DFT results

At the r2SCAN level, Hf2AlSn (P21/m) shows a mean imaginary dielectric constant ε₂ due to interband transitions at wavelengths of 800 to 2500 nm of 23. At the r2SCAN level, Ir₈Mg (I4/mmm) shows a mean imaginary dielectric constant ε₂ due to interband transitions at wavelengths of 800 to 2500 nm of 107. According to r2SCAN, CaCo₄Si₆ (I4̄2m) has a mean imaginary dielectric constant ε₂ due to interband transitions at wavelengths of 800 to 2500 nm of 11. According to r2SCAN, Ag₂LaMg₂Sn₂ (R3̄m) has a mean imaginary dielectric constant ε₂ due to interband transitions at wavelengths of 800 to 2500 nm of 13. At the r2SCAN level, TiWB4 (Immm) shows a mean imaginary dielectric constant ε₂ due to interband transitions at wavelengths of 800 to 2500 nm of 53. At the r2SCAN+rVV10 level, Sb₂SnTe₃Y₆ (C2/m) shows a mean imaginary dielectric constant ε₂ due to interband transitions at wavelengths of 800 to 2500 nm of 2.9. According to r2SCAN, La2Au15Sn2 (R-3m) has a mean imaginary dielectric constant ε₂ due to interband transitions at wavelengths of 800 to 2500 nm of 45. According to r2SCAN, Pt₃RhSi₄ (Pm) has a mean imaginary dielectric constant ε₂ due to interband transitions at wavelengths of 800 to 2500 nm of 6.6. According to r2SCAN, BaMgTl (P4/nmm) has a mean imaginary dielectric constant ε₂ due to interband transitions at wavelengths of 800 to 2500 nm of 20. At the r2SCAN level, Pd₈PtSb₂ (C2/m) shows a mean imaginary dielectric constant ε₂ due to interband transitions at wavelengths of 800 to 2500 nm of 48. At the r2SCAN level, Ni₂S (C2/c) shows a mean imaginary dielectric constant ε₂ due to interband transitions at wavelengths of 800 to 2500 nm of 33. According to r2SCAN, GeNTi₂ (P6₃/mmc) has a mean imaginary dielectric constant ε₂ due to interband transitions at wavelengths of 800 to 2500 nm of 33. At the r2SCAN+rVV10 level, CuIn2Se4 (I-4) shows a mean imaginary dielectric constant ε₂ due to interband transitions at wavelengths of 800 to 2500 nm of 5.1. According to r2SCAN, AgRu₄Zr₅ (P4/mmm) has a mean imaginary dielectric constant ε₂ due to interband transitions at wavelengths of 800 to 2500 nm of 39. According to r2SCAN, C₂TaZr₂ (C2/c) has a mean imaginary dielectric constant ε₂ due to interband transitions at wavelengths of 800 to 2500 nm of 25. According to r2SCAN, Au₃Pd₃Y₂ (R32) has a mean imaginary dielectric constant ε₂ due to interband transitions at wavelengths of 800 to 2500 nm of 20.